{"formula": "cubic Cs₂SiH₆", "sg": "Fm3̄m, no. 225", "case": "uniaxially strained by -1% along [001]", "xc": "M08-SO", "computed band gap [eV]": 5.1}
{"formula": "tetragonal HfBi₂N₂S₂", "sg": "I4/mmm, no. 139", "xc": "DFT (r2SCAN)", "remark": "doubtful: it includes the strain energy of another functional's geometry", "formation energy [eV per atom]": -0.5}